When In2Ni2Mg3 (R-3m, #166) is calculated with PET-OMat-S (machine-learned potential), the shear modulus (Hill average) is 26.64 GPa, the Young's modulus (Hill average) is 70.45 GPa, the elastic constant C11 is 127.3 GPa, the elastic constant C12 is 79.57 GPa, the elastic constant C13 is 32.87 GPa and the elastic constant C33 is 83.81 GPa. When Bi3Cs3S3TeSe2 (Cm, #8) is calculated with HSE06, the shear modulus (Hill average) is 17.61 GPa, the Young's modulus (Hill average) is 43.25 GPa, the energy of mixing from CsBiSTe and CsBiSSe in the R3m structure is 5.458 meV/atom, the Poisson's ratio (Hill average) is 0.228, the longitudinal speed of sound in a polycrystal is 2.935 km/s and the transverse speed of sound in a polycrystal is 1.742 km/s. We ran PBEsol on delafossite InCuO2 (R-3m, #166) and found that its shear modulus (Hill average) is 37.05 GPa, its Young's modulus (Hill average) is 101.8 GPa, its elastic constant C11 is 178.1 GPa, its elastic constant C12 is 77.72 GPa, its elastic constant C13 is 109.2 GPa and its elastic constant C33 is 338.1 GPa. When Sn8PtPd3 (Pm-3m, #221) is calculated with PET-MAD-S 1.6 (machine-learned potential), the shear modulus (Hill average) is 20.95 GPa, the Young's modulus (Hill average) is 57.85 GPa, the highest zone-centre vibration of the computed cell is 155.2 cm⁻¹, the energy of mixing from PtSn2 and PdSn2 in the Fm-3m structure is 2.134 meV/atom, the Poisson's ratio (Hill average) is 0.381 and the longitudinal speed of sound in a polycrystal is 3.508 km/s. When Ga2AgLiS4 (I-4, #82) is calculated with HSE06, the shear modulus (Hill average) is 23.91 GPa, the Young's modulus (Hill average) is 62.63 GPa, the elastic constant C11 is 76.72 GPa, the elastic constant C12 is 40.88 GPa, the elastic constant C13 is 46.65 GPa and the elastic constant C33 is 72.36 GPa. We ran PET-OMat-S (machine-learned potential) on ordered Ta1.5Nb0.5Se1.5S1.5 (Pm, #6) and found that its shear modulus (Hill average) is 42.33 GPa, its Young's modulus (Hill average) is 107.6 GPa, its highest zone-centre vibration of the computed cell is 387.0 cm⁻¹, its energy of mixing from Nb4Se3S3 and Ta4Se3S3 in the Pm structure is -5.101 meV/atom, its Poisson's ratio (Hill average) is 0.271 and its longitudinal speed of sound in a polycrystal is 4.035 km/s. We ran SevenNet-l3i5+D3(BJ) (machine-learned potential) on Ca8Bi3AsO2 (Amm2) and found that its shear modulus (Hill average) is 16.01 GPa, its Young's modulus (Hill average) is 43.23 GPa, its highest zone-centre vibration of the computed cell is 390.5 cm⁻¹, its energy of mixing from Ca4Bi2O and Ca4As2O in the I4/mmm structure is 8.357 meV/atom, its Poisson's ratio (Hill average) is 0.350 and its longitudinal speed of sound in a polycrystal is 3.739 km/s. We ran PET-MAD-S 1.6 (machine-learned potential) on ReNbS2Te2 (Imm2, #44) and found that its shear modulus (Hill average) is 18.89 GPa, its Young's modulus (Hill average) is 50.63 GPa, its Poisson's ratio (Hill average) is 0.340, its longitudinal speed of sound in a polycrystal is 3.300 km/s, its transverse speed of sound in a polycrystal is 1.626 km/s and its elastic Debye temperature is 190.6 K. We ran r2SCAN on AlCo5 (P-62m, #189) (remark: doubtful) and found that its shear modulus (Hill average) is 78.71 GPa, its Young's modulus (Hill average) is 208.8 GPa, its elastic constant C11 is 316.5 GPa, its elastic constant C12 is 189.8 GPa, its elastic constant C13 is 105.7 GPa and its elastic constant C33 is 373.4 GPa. When Cr8Mn3Si5 (Pm-3m, #221) is calculated with MACE-MPA-0 (machine-learned potential), the shear modulus (Hill average) is 58.35 GPa, the Young's modulus (Hill average) is 153.8 GPa, the elastic constant C11 is 181.0 GPa, the elastic constant C12 is 120.4 GPa, the elastic constant C44 is 90.29 GPa and the highest zone-centre vibration of the computed cell is 357.3 cm⁻¹. When AgMg3Au2Pt2 (R-3m, #166) is calculated with MACE-MPA-0 (machine-learned potential), the shear modulus (Hill average) is 24.91 GPa, the Young's modulus (Hill average) is 68.94 GPa, the elastic constant C11 is 128.4 GPa, the elastic constant C12 is 76.80 GPa, the elastic constant C13 is 77.93 GPa and the elastic constant C33 is 175.7 GPa. When Sn3CaSe4 (Pm-3m, #221) is calculated with PET-MAD-S 1.6 (machine-learned potential), the shear modulus (Hill average) is 26.96 GPa, the Young's modulus (Hill average) is 68.86 GPa, the energy of mixing from SnSe and CaSe in the Fm-3m structure is 11.22 meV/atom, the Poisson's ratio (Hill average) is 0.277, the longitudinal speed of sound in a polycrystal is 4.009 km/s and the transverse speed of sound in a polycrystal is 2.226 km/s. We ran PET-MAD-S 1.6+D3(BJ) (machine-learned potential) on Hf2Ti2SnS10 (C2/m) and found that its shear modulus (Hill average) is 24.94 GPa, its Young's modulus (Hill average) is 61.64 GPa and its Poisson's ratio (Hill average) is 0.236. When CuAgCa4N2 (Amm2, #38) is calculated with PET-OMAD-S (machine-learned potential), the shear modulus (Hill average) is 30.97 GPa, the Young's modulus (Hill average) is 77.47 GPa, the Poisson's ratio (Hill average) is 0.251, the longitudinal speed of sound in a polycrystal is 4.886 km/s, the transverse speed of sound in a polycrystal is 2.817 km/s and the elastic Debye temperature is 348.2 K. We ran PET-OMat-S (machine-learned potential) on Al2CoMn2B2 (Cmmm, #65) and found that its shear modulus (Hill average) is 127.1 GPa, its Young's modulus (Hill average) is 314.3 GPa, its Poisson's ratio (Hill average) is 0.236, its longitudinal speed of sound in a polycrystal is 7.884 km/s, its transverse speed of sound in a polycrystal is 4.635 km/s and its elastic Debye temperature is 714.8 K. We ran PET-OMat-S (machine-learned potential) on IrWO4 (Cmmm, #65) (remark: doubtful: it relaxed to a cell whose proportions differ from the given one's by over 8%) and found that its shear modulus (Hill average) is 89.53 GPa, its Young's modulus (Hill average) is 239.3 GPa, its Poisson's ratio (Hill average) is 0.337, its longitudinal speed of sound in a polycrystal is 5.865 km/s, its transverse speed of sound in a polycrystal is 2.912 km/s and its elastic Debye temperature is 430.6 K. When WSi4C5 (R3m, #160) is calculated with PET-MAD-S 1.6 (machine-learned potential), the shear modulus (Hill average) is 144.4 GPa, the Young's modulus (Hill average) is 355.2 GPa, the elastic constant C11 is 429.4 GPa, the elastic constant C12 is 119.2 GPa, the elastic constant C13 is 95.31 GPa and the elastic constant C33 is 495.3 GPa. We ran MACE-MPA-0 (machine-learned potential) on Rh2FeTi3 (P4/mmm, #123) and found that its shear modulus (Hill average) is 48.32 GPa, its Young's modulus (Hill average) is 132.4 GPa, its elastic constant C11 is 229.9 GPa, its elastic constant C12 is 111.5 GPa, its elastic constant C13 is 157.9 GPa and its elastic constant C33 is 233.5 GPa. When Au5Lu3 (P-62m, #189) is calculated with PET-OMAD-S (machine-learned potential), the shear modulus (Hill average) is 40.25 GPa, the Young's modulus (Hill average) is 106.6 GPa, the elastic constant C11 is 167.7 GPa, the elastic constant C12 is 84.29 GPa, the elastic constant C13 is 78.65 GPa and the elastic constant C33 is 112.9 GPa. We ran r2SCAN on InCs2Br4Cl (I4mm, #107) and found that its shear modulus (Hill average) is 2.93 GPa, its Young's modulus (Hill average) is 8.02 GPa, its elastic constant C11 is 14.22 GPa, its elastic constant C12 is 6.23 GPa, its elastic constant C13 is 8.51 GPa and its elastic constant C33 is 15.46 GPa. When Ba2Sr4N3H3 (C2/m) is calculated with r2SCAN, the shear modulus (Hill average) is 22.68 GPa, the Young's modulus (Hill average) is 56.72 GPa, the energy of mixing from Ba2NH and Sr2NH in the P-3m1 structure is 3.870 meV/atom, the Poisson's ratio (Hill average) is 0.251, the longitudinal speed of sound in a polycrystal is 3.898 km/s and the transverse speed of sound in a polycrystal is 2.249 km/s. We ran PET-OMAD-S (machine-learned potential) on Hf2Zn3 (Cmcm) and found that its shear modulus (Hill average) is 60.34 GPa, its Young's modulus (Hill average) is 152.8 GPa, its Poisson's ratio (Hill average) is 0.266, its longitudinal speed of sound in a polycrystal is 4.154 km/s, its transverse speed of sound in a polycrystal is 2.345 km/s and its elastic Debye temperature is 303.6 K. When AuTi4N3 (P63/mmc, #194) is calculated with PET-OMat-S (machine-learned potential), the shear modulus (Hill average) is 103.1 GPa, the Young's modulus (Hill average) is 264.9 GPa, the elastic constant C11 is 354.2 GPa, the elastic constant C12 is 123.6 GPa, the elastic constant C13 is 133.4 GPa and the elastic constant C33 is 356.6 GPa. We ran MACE-MPA-0 (machine-learned potential) on Pt3Sn4 (R-3m) and found that its shear modulus (Hill average) is 27.92 GPa, its Young's modulus (Hill average) is 76.74 GPa, its elastic constant C11 is 133.0 GPa, its elastic constant C12 is 89.90 GPa, its elastic constant C13 is 75.42 GPa and its elastic constant C33 is 170.2 GPa.